Calculated properties

amorphous In-Zn mixed oxide with a molar In-to-Zn ratio of 1:5, O atom (neighbours Zn at 1.93 Å (which has 4 O), Zn at 1.96 Å (4 O), In at 2.12 Å (5 O); 2.46 Å from the defect) at interstitial H (charge -1; as H on metal; nearest metals Zn at 1.6 Å, Zn at 1.7 Å, Zn at 2.7 Å, Zn at 2.8 Å and In at 2.8 Å) by LAK ΔSCF on r2SCAN geometries (remark: not checked against measurements; a learned potential made the glass; usually not the lowest form at this charge; without the cell's charged background, about 0.2 eV higher per unit of positive charge) -> core-level O 1s binding-energy shift (relative to its element's mean in the defect-free film) -0.41 eV
OH-terminated α-cristobalite SiO2(101) bearing 4.9 single Si–OH groups per square nanometer, N atom (in BClH2N; bonded to 2 H and B; accepting an H bond from O, donating an H bond to O) of the adsorbed product of the step O-BCl2* + NH3 → O-BCl(NH2)* + HCl (earlier: BCl3 binds at O-H and loses Cl as HCl), areal coverage of 0.61 per square nanometer by HSE06 ΔSCF on r2SCAN+rVV10 geometries (remark: its lab check passed, but had no case like this; the product may have lower forms) -> core-level N 1s binding energy (from the vacuum level of the adsorbate-free surface, calibrated to one measured line) 405.13 eV
bare a-Al2O3 slab, reaction Al* + CH3OH(g) → Al(OCH3)* + H* (on O) at a top Al atom (originally bonded to 3 O), simulation cell with a 1.11 nm² cross-section parallel to the surface by r2SCAN+rVV10 (remark: not checked against measurements; one patch of a glass that a learned potential made) -> reaction energy of the ligand's uptake -1.97 eV
hydroxylated monoclinic HfO2(-111), with 2.3 terminal OH and 2.3 bridging OH per nm², As atom (bonded to 3 H, and to Hf of the surface) of intact adsorbed AsH3, coverage 0.76 per nm² by PBEsol ΔSCF on r2SCAN+rVV10 geometries (remark: not checked against measurements) -> core-level As 3d5/2 binding-energy shift (relative to As bonded to 3 H in gaseous AsH3) -0.88 eV
gas-phase dissociation GeMeEt⁺ → GeMe + C2H5⁺ by ωB97M-V//ωB97X-D3(BJ) (remark: not checked against measurements) -> dissociation energy at 0 K 2.85 eV
bare W(110) against amorphous Si3N4 having 4.3 NH2 and 4.3 NH sites per nm², initial uptake of HfI4 after the inhibitor acetylacetone (enol) (100 Pa; a layer with a one-molecule gap in each cell wherever it stays), under 10 Pa of precursor by transition-state theory on rev-vdW-DF2//r2SCAN+rVV10 (no better than guessing on published processes) (remark: this method missed its lab check on sticking probabilities; first steps on ideal surfaces, not a film's selectivity; one patch of a glass that a learned potential made; the slab has a lower form; this approach missed its lab check on selectivity; uptake on Si3N4 may be too high; uptake on W(110) may be too high) -> log10 of the uptake rate on W(110) over that on Si3N4 (150 °C) 0.0, log10 of the uptake rate on W(110) over that on Si3N4 (250 °C) 0.0, log10 of the uptake rate on W(110) over that on Si3N4 (350 °C) 0.0
the reaction MoCp2Cl* → MoCp2* + Cl* on Mo(110) by rev-vdW-DF2 (remark: the barrier may be far too high, as the path may not begin at the reactant's lowest pose) -> Mo-Cl distance in the transition state (breaking bond) 3.03 Å, magnitude of the transition state's imaginary frequency (rigid slab) 146 cm-1, net Bader charge on the adsorbate in the transition state -1.39 e, zero-point correction to the forward barrier 0.08 eV
polar orthorhombic (Pca21) HfO2 with Al on 12.5% of the cation sites, Si on 6.25% of the cation sites and compensating vacancies on 3.12% of the O sites, stress-free, one quasi-random Hf26Al4Si2O62 cell, single domain, axis 1 the long one and 3 along the polarization as counted from fluorite by r2SCAN (remark: not checked against measurements; uncertain, as one strain is very soft) -> piezoelectric constant d33 -3.2 pm/V, piezoelectric constant d31 -3.4 pm/V, piezoelectric constant d32 -2.0 pm/V, piezoelectric constant d15 -10.2 pm/V, piezoelectric constant d24 12.5 pm/V
germanium (Ge), Ni_{Ge}, total magnetic moment 1 μB for q = -1 and 2 μB for q = -2 by HISS (remark: the spin is unsure; this method missed its lab check) -> transition level above valence band (-1/-2) 0.40 eV, transition level below conduction band (-1/-2) 0.66 eV [measured: Ge (Fd-3m): defect level above the valence band 0.44 eV (for Ni, acceptor, second ionization level (E2)), defect level below the conduction band 0.3 eV (for Ni, double acceptor, A2- state, resistivity)]
zinc-blende SiGe, Hf_{Si}, ordered alloy, ground-state structure in each charge state by DD-r2SCAN (remark: not checked against measurements) -> relaxation volume (charge 0) 15.2 Å³, slope of the formation energy with tensile biaxial strain in the (001) plane (charge 0) -107 meV/%, slope of the formation energy with tensile strain under uniaxial stress along [110] (charge 0) -52 meV/%
gas-phase dissociation CF3CH=CHF⁻ → CF3CHCH + F⁻, parent molecule: (E)-1,3,3,3-tetrafluoropropene by ωB97M-V//ωB97X-D3(BJ) (remark: not checked against measurements; the ion is at best metastable) -> dissociation energy at 0 K 1.69 eV
4H-silicon carbide, Cr_{Si}, 4H polytype, charge 0, spin 1, on the quasi-cubic site of Si, about C3v symmetry, nucleus: Si with 4 C at 1.88 to 1.89 Å, 3.07 Å from the atom with the most spin, mean of 9 alike by DD-PBE0 on HSE06 geometries (remark: the isotropic part lacks core polarization) -> isotropic ²⁹Si hyperfine coupling a -15.4 MHz, axial ²⁹Si hyperfine coupling b (A∥ = a + 2b) -1.13 MHz
a free-standing (100) film of 6 cation layers cut from polar orthorhombic (Pca21) Hf0.5Zr0.5O2, polar axis c, Hf and Zr in alternate planes, in-plane lattice relaxed, with areas as cut, bare, faces named by its polarization as cut by r2SCAN+rVV10 (remark: not checked against measurements; the film left that phase as it relaxed, and what it became depends on the search) -> excess energy per surface area (mean of both faces, relative to the crystal) 1.445 J/m², energy relative to the bulk monoclinic (P21/c) phase 422.0 meV per cation, vacuum level at the polarization's positive face minus that at its negative face -0.01 eV
reaction cyclo[CH2CH2CH2CH2CH]* → cyclo[CH2CH2CH2CHCH]* + H* on Si-terminated hexagonal MoSi2(10-11) by harmonic transition-state theory on rev-vdW-DF2 (remark: this method missed its lab check on barriers) -> log10 of the forward rate constant in s⁻¹ (200 °C) -0.1, log10 of the forward rate constant in s⁻¹ (300 °C) 2.1, log10 of the forward rate constant in s⁻¹ (400 °C) 3.6, log10 of the backward rate constant in s⁻¹ (300 °C, per site at unit coverages) -0.2
wurtzite Al0.75Sc0.25N with Y on 8.33% of the cation sites, (0001) film at 0% biaxial strain, one quasi-random Al32Sc12Y4N48 cell, single domain by r2SCAN+rVV10 (remark: not checked against measurements) -> piezoelectric constant e33 2.38 C/m², piezoelectric constant e31 -0.74 C/m², piezoelectric constant e15 -0.31 C/m², piezoelectric constant e31,f of a clamped film -2.10 C/m²
gas-phase dissociation MeSH → CH3 + SH, parent molecule: methanethiol by PBE0-D3(BJ)//ωB97X-D3(BJ) (remark: not checked against measurements) -> bond dissociation energy at 0 K 3.11 eV
an N dangling bond (backed by three Ga) near the interface of SiO2 on the polar faces of GaN, 0.9 Å into the GaN from interface 2, the N face, (000-1), of GaN against SiO2, total charge +1, reaction: N-H + H on an anion → bare N + H2 by HSE06 (remark: one path at one site in one model; the reactants have a lower arrangement; not checked against measurements) -> energy of the initial state relative to the neutral dangling bond alone, H2 in the gas and a hole at the valence edge of GaN -5.17 eV
O vacancy with 2 Al in place of 2 Hf beside it near the interface of monoclinic HfO2(001) on amorphous SiO2, within monoclinic HfO2, 0.7 Å away from interface no. 1 by TASK (remark: one site in one model; the same calculation in HSE06 missed its lab check) -> transition level above valence band of monoclinic HfO2 (+2/0) 0.49 eV, transition level above valence band of monoclinic HfO2 (0/-2) 5.23 eV
regular O site near the interface between amorphous In2O3 and amorphous HfO2 on top of it, 1.0 Å into the amorphous HfO2 from interface 1, total charge +1, reaction: O-H → H on another O, sought towards the channel's middle by r2SCAN + harmonic transition-state theory (remark: one path at one site in one model; only H's modes are counted, with one too many at the saddle; no tunnelling; not checked against measurements) -> kinetic isotope effect on the reverse rate, hydrogen over deuterium (at 125 °C) 2.7, kinetic isotope effect on the reverse rate, hydrogen over deuterium (at 400 °C) 1.7
low-density a-InGaZnO4 (ρ = 5.53 g/cm³), Zn atom (bonded to 4 O at 1.92 to 1.98 Å), melt-quench model no. 4, without defects by r2SCAN with semicore states (remark: such values missed their lab check; a learned potential made the glass) -> quadrupole coupling C_Q of ⁶⁷Zn 16.4 MHz
SiI3OC(CH3)(CHC(CH3)(O))* → acac* + SiI3* on the Si-terminated PtSi(011) surface (b < a < c), acac: acetylacetonate by harmonic transition-state theory on optB88-vdW//rev-vdW-DF2 (remark: the same calculation in rev-vdW-DF2 missed its lab check on barriers; a lower, chelated state may have been missed; only an estimate, as no saddle converged) -> log10 of the forward rate constant in s⁻¹ (200 °C) 1.8, log10 of the forward rate constant in s⁻¹ (300 °C) 3.9, log10 of the forward rate constant in s⁻¹ (400 °C) 5.4
N_O in amorphous In-Ga-Zn-O (In:Ga:Zn = 2:2:1), O site originally coordinated by three In atoms at 2.05, 2.07 and 2.14 Å by HSE06 (remark: a learned potential made the glass; not checked against measurements, and a related check on crystals missed; one site in one model) -> transition level above valence band (+1/-1) 1.73 eV
loss of one F atom from adsorbed SiClF3 to the Ni/Si-terminated NiSi(111) surface, leaving SiClF2* and F* by rev-vdW-DF2 (remark: not checked against measurements) -> reaction energy (each species adsorbed separately) -1.12 eV
gaseous CoHCl, name: chlorohydridocobalt by ωB97X-D3(BJ) -> harmonic wavenumber (mode 1 of 4 in ascending order) 308 cm-1, harmonic wavenumber (mode 2 of 4 in ascending order) 314 cm-1, harmonic wavenumber (mode 3 of 4 in ascending order) 416 cm-1, harmonic wavenumber (mode 4 of 4 in ascending order) 1872 cm-1
cubic intermetallic YAg (Pm-3m), r2SCAN-optimized geometry by LAK + Boltzmann transport with a constant mean free path (remark: the same calculation in r2SCAN missed its lab check) -> ordinary weak-field Hall coefficient at 295 K (negative if electron-like) 1.02 ×10⁻¹⁰ m³/C
W5 cluster adsorbed on the bare theta-TaN(0001) surface with Ta termination, lowest total energy among the structures sampled, no cluster-surface reaction by PBEsol (remark: the same calculation in r2SCAN+rVV10 missed its lab check; a larger cell may hold a lower, longer shape) -> binding energy per atom against isolated adatoms (positive if bound) 0.78 eV, energy to detach one atom as an isolated adatom 0.65 eV, energy per atom relative to the bulk metal 1.20 eV, binding energy per atom against free atoms (positive if bound) 7.95 eV, energy to split into adsorbed clusters of 3 and 2 atoms 1.12 eV
aluminum nitride (AlN) (P63mc), periodically ordered alloy containing 1 As_N per 8 N lattice sites, wurtzite, charge-neutral Al8N7As supercell, space group P3m1, (10-10)[-12-10] shear, other stress components relaxed by RPBE -> true shear stress (at 17.5% shear strain) 11.3 GPa, true shear stress (at 19.2% shear strain) 11.4 GPa, true shear stress (at 20.1% shear strain) 11.3 GPa, true shear stress (at 21% shear strain) 11.3 GPa, true shear stress (at 24.5% shear strain) 11.6 GPa, true shear stress (at 28% shear strain) 11.3 GPa
loss of one H atom from adsorbed Sc(C2H5)Br2 to the Al/Sc-terminated Al3Sc(111) surface, leaving Sc(C2H4)Br2* and H* by r2SCAN+rVV10//rev-vdW-DF2 (remark: the same calculation in rev-vdW-DF2 missed its lab check; the barrier may be too low, as DFT didn't follow the whole path) -> activation barrier from the adsorbed reactant 0.85 eV
PdAl (P213), interstitial O by r2SCAN + defect scattering theory (remark: not checked against measurements) -> residual resistivity in the dilute limit 48.0 μΩ cm per at.%
wurtzite AlN co-doped with Ca (8.33% of cation sites) and Hf (8.33% of cation sites), zero pressure, one Al40Ca4Hf4N48 SQS, single-domain state by r2SCAN+rVV10 (remark: this method missed its lab check) -> piezoelectric constant d33 8.9 pm/V, piezoelectric constant d31 -3.6 pm/V, piezoelectric constant d15 -3.4 pm/V, piezoelectric constant d33,f of a clamped film (along c) 5.96 pm/V
NH2/NH-terminated β-Si3N4(0001) with 6.0 NH2 nm⁻² and 6.0 NH nm⁻², Cl atom (in Cl2H2HfN; bonded to Hf; accepting an H bond from N; one of 2 alike) of the adsorbed product of the step N-HfCl3* + NH3 → N-HfCl2(NH2)* + HCl (earlier: HfCl4 binds at N-H and loses Cl as HCl), areal coverage of 0.67 per square nanometer by r2SCAN on r2SCAN+rVV10 geometries (remark: the product may have lower forms) -> Bader charge of Cl (ground state) -0.74 e, Bader charge of Cl (with the core hole, counting its charge) 0.03 e, adsorbate's gain of Bader electrons with the core hole (which overstates the charge transfer) 0.23, range of the initial-state Cl 2p3/2 shifts over the like atoms (highest less lowest) 0.25 eV
reaction SiN(C(CH3)(NCH(CH3)2))(CH(CH3)2)* → iPr-amd* + Si* on Co(0001), iPr-amd: N,N'-diisopropylacetamidinate by rev-vdW-DF2 (remark: not checked against measurements) -> reaction energy (each species adsorbed separately) 0.10 eV